Within r²SCAN, monoclinic strontium vanadium oxide SrV2O6 (space group C2/m, monoclinic) ((010) biaxial strain, ε = +1.6%) is found to have a lattice strain Δd/d0 of the (010) planes of -0.394 %. Within GGA-PBEsol, orthorhombic Ru-Rh-Ni-Al compound Ru2RhNiAl4 (space group Pmm2, orthorhombic) (under uniaxial strain of -3% in the [100] direction, other dimensions fixed) is found to have an electron-phonon coupling constant λ of 0.094 and a mean free path of electrons at 300 K of 37.07 nm. Within r²SCAN, monoclinic InAlB2N4 (space group Pm, monoclinic) (uniaxially strained by -1.5% along [001]) is found to have a calculated minimum direct band gap of 2.748 eV. Within r²SCAN, Pb2CdSSe2 (space group Imm2) is found to have a volume per atom of 26.3 Å³/atom. tetragonal calcium copper gallium germanide CaCu2GaGe (space group I4mm, tetragonal) was studied in optB86b-vdW, where its volume per atom equals 17.6 Å³/atom. Within LDA, PbGe7 (space group I-42m) is found to have a formation energy from the elements of 0.07 eV per atom. SrZnSbH (space group P3m1) was studied in LDA, where its harmonic average of the effective mass of holes over crystal directions equals 0.439 m_0. Within SevenNet-0 (machine-learned potential), monoclinic silver aluminum indium telluride Ag3AlIn2Te6 (space group C2, monoclinic) is found to have a lowest Γ-point phonon frequency excluding acoustic modes (imaginary reported as negative) of 33.52 cm-1. Within GGA-PBEsol, cubic calcium zinc oxide Ca3ZnO (space group Pm-3m, cubic) is found to have a direction-averaged Drude plasma frequency of 3.659 eV, an orientationally averaged ρλ figure of merit of 16.66 10⁻¹⁶ Ω m², a Poisson's ratio (Voigt–Reuss–Hill average) of 0.224, a vL (polycrystal) of 5.603 km s⁻¹, a shear sound speed (polycrystalline) of 3.340 km s⁻¹ and a θD from elastic constants of 395.0 K. Within GGA-PBEsol, orthorhombic Cd2Hg2STe3 (space group Pmm2, orthorhombic) is found to have a formation energy from the elements of -0.28 eV per atom. Within HSE12, rhombohedral HgIn4Sb4S (space group R3m, rhombohedral) (uniaxially strained by -1% along [1-100]) is found to have a volume per atom of 33.0 Å³/atom. tetragonal Fe-Co-In-Sn compound Fe8Co2InSn (space group I4/mmm, tetragonal) was studied in HSE (remark: doubtful: it relaxed to a cell whose proportions differ from the given one's by over 8%), where its calculated bandgap energy equals 0.00 eV. Within GW (G0W0 from r2SCAN), tetragonal lithium rhenium oxide Li3ReO4 (space group I-42m, tetragonal) (pressurized to 5 GPa) is found to have a calculated bandgap energy of 2.33 eV. rhombohedral gold tin antimonide Au2SnSb (space group R-3m, rhombohedral) ((11-20) biaxial strain, ε = +1.5%) was studied in rMS-RPBEl, where its average DOS within approximately ±0.2 eV of the Fermi level equals 0.452 states/eV per atom and its average Fermi velocity equals 10.09 10⁵ m/s. Within LDA, monoclinic ordered Ga0.5Al0.5Sb (space group P2_1/m, monoclinic) (remark: doubtful: the gap is so narrow that the bands may be crossed or inverted) is found to have a calculated bandgap energy of 0.04 eV. Within MACE-MPA-0 (machine-learned potential), tetragonal BAl4Sb5 (space group I-4, tetragonal) is found to have a bulk elastic modulus of 58 GPa. monoclinic rubidium potassium thallium bromide RbK2TlBr4 (space group P2/m, monoclinic) was studied in RS-DDH+SOC, where its calculated bandgap energy equals 5.72 eV. Within MS-PBEl, hexagonal Mg-Ir-Ru-In compound Mg3Ir2RuIn3 (space group P-62m, hexagonal) is found to have a formation energy from the elements of -0.08 eV per atom. Within r²SCAN, monoclinic Ag2HgGeS3Te (space group Cm, monoclinic) ((001)-plane biaxial strain: +3%, cell clamped out of plane) (remark: doubtful: the gap is so narrow that the bands may be crossed or inverted) is found to have a calculated minimum direct band gap of 0.207 eV. MgMnPt4Au2N2 (space group I4/mmm) (on the lattice of MgMnNi4Au2N2) was studied in r²SCAN, where its average DOS within approximately ±0.2 eV of the Fermi level equals 0.317 states/eV per atom, its spin polarization P close to the Fermi level equals -7.97 % and its largest atomic spin magnetic moment equals 3.045 Bohr magnetons. Within r²SCAN, orthorhombic magnesium copper oxide MgCuO2 (space group Cmme, orthorhombic) (uniaxially strained by +3% along [010]) (remark: without LO-TO splitting) is found to have a highest phonon wavenumber at q = 0 (without LO–TO splitting) of 539 cm-1. Within MN15-L, Mg2CuAgSb2 (space group P-4m2) is found to have a calculated bandgap energy of 0.00 eV. Within GGA-PBEsol, LiClF2 (space group P63/mmc) is found to have a harmonic average of the effective mass of holes over crystal directions of 1.399 m_0. Al3B2P5 (space group Imm2) was studied in HSE, where its calculated bandgap energy equals 1.22 eV. Within r²SCAN, monoclinic Pb4S2SeTe (space group C2/m, monoclinic) (remark: doubtful) is found to have a harmonic average of the effective mass of holes over crystal directions of 0.143 m_0. Within r2SCAN+SOC, hexagonal scandium copper zinc silicide Sc3CuZn3Si2 (space group P-62m, hexagonal) is found to have a formation energy from the elements of -0.64 eV per atom. La2CuOsSi6 (space group Amm2) was studied in GGA-PBEsol, where its bulk elastic modulus equals 116 GPa. monoclinic Li2ZnSiS2Se2 (space group C2, monoclinic) was studied in HSE, where its calculated minimum direct band gap equals 3.481 eV. hexagonal GaSH (space group P-6m2, hexagonal) was studied in PET-OMat-S (machine-learned potential), where its volume per atom equals 12.4 Å³/atom. orthorhombic barium cadmium silver germanide Ba2Cd3AgGe4 (space group C222, orthorhombic) was studied in HSE, where its calculated bandgap energy equals 0.00 eV. Within r²SCAN, rhombohedral LaYSbTe (space group R3m, rhombohedral) is found to have a resistivity ρ at 300 K of 22.5 μΩ cm. LaCuO3 (space group R-3c) (-0.5% biaxial strain in the (10-10) plane) was studied in PET-OMAD-S (machine-learned potential) (remark: without LO-TO splitting), where its highest phonon wavenumber at q = 0 (without LO–TO splitting) equals 538 cm-1.